Q: What does r²SCAN give for Ti8ON7 (Fm-3m, cubic)?
A: The real part of the dielectric function at 633 nm is -14 and the ε_2 at 633 nm is 7.2.

Q: What does r²SCAN give for K2NaLaF6 (P2_1/c, monoclinic)?
A: The Na quadrupolar coupling constant C_Q (absolute value) is 0.522 MHz, the highest zero-field quadrupole resonance frequency of the Na nuclei is 0.296 MHz, the EFG V_zz (La) is 4.69 ×10²¹ V/m², the EFG asymmetry (La) is 0.54, the La quadrupolar coupling constant C_Q (absolute value) is 23.4 MHz and the highest zero-field quadrupole resonance frequency of the La nuclei is 4.86 MHz.

Task: estimate the r2SCAN+U result for SrLaCrSnO6 (Pc, monoclinic).
Answer: conduction-band density-of-states effective mass 1.0 m₀, conduction-band effective DOS at 300 K 2.7e+19 cm⁻³, gap to the next-higher conduction band in the same spin channel 0.00 eV, separation between the spin-up and spin-down conduction band minima 0.75 eV, hole eff. mass 3.7 m₀ and valence band DOS mass 3.7 m₀

Task: estimate the r2SCAN+U result for MgCr3Am4O12 (P-1, triclinic).
Answer: computed band gap 0.00 eV

Task: estimate the r2SCAN+rVV10 result for Ag2CdSnSe2S2 (Fmm2, orthorhombic).
Answer: splitting of the top two valence bands 0.07 eV

Q: What does r2SCAN + SOC give for Mo2SeS3 (P-6m2, hexagonal)?
A: The valence-band spin splitting is 0.00 meV and the spin splitting of the conduction band is 2 meV.

Task: estimate the HSE result for Tl2CuHgCl6 (C2/m).
Answer: computed direct band gap 2.44 eV and computed electronic band gap E_g with SOC included 2.42 eV

Q: What does r2SCAN+rVV10 shifted to the HSE06 gap give for La3AlTe6 (Cmc21)?
A: The computed absorption threshold measured from the band-gap energy is 0.21 eV, the direct absorption onset at α = 10 μm⁻¹ is 2.71 eV, the α_dir(589 nm) is 3.7 per μm and the theoretical maximum power conversion efficiency of a 0.5 μm thick solar cell from direct absorption is 20.9 %.

Q: What does r²SCAN give for Mo2Rh3Ir3 (Pm, monoclinic)?
A: The average Bader charge of Mo is 1.13 e, the average Bader charge of Rh is -0.24 e and the average Bader charge of Ir is -0.52 e.

Q: What does r²SCAN give for Ca2Ni3CuSn4 (P-4m2, tetragonal)?
A: The density of states at the Fermi level is 0.48 per eV per atom.

Q: What does r2SCAN+rVV10 give for La3SI7 (P3m1, trigonal)?
A: The V/N is 44.5 Å^3/atom.

Q: What does HSE give for Al2PuCl8 (C2/c, monoclinic)?
A: The computed band gap is 2.40 eV.

Task: estimate the r²SCAN result for LiPdPb (P6_3/mmc, hexagonal).
Answer: EFG asymmetry (Pb) 0.00

Q: What does r²SCAN give for NbFeSn2 (I4mm, tetragonal)?
A: The largest spin magnetic moment in an atom-centered sphere is 2.27 Bohr magnetons.

Task: estimate the r²SCAN result for the 237Np Mössbauer resonance in KCoNp2S4 (Cmcm, orthorhombic).
Answer: isomer shift (IS) at the Np site relative to NpAl2 24 mm/s

Task: estimate the r2SCAN+rVV10 result for PtRu2(NH3)10Cl10 (C2/m).
Answer: computed direct band gap 0.31 eV and computed electronic band gap E_g with SOC included 0.36 eV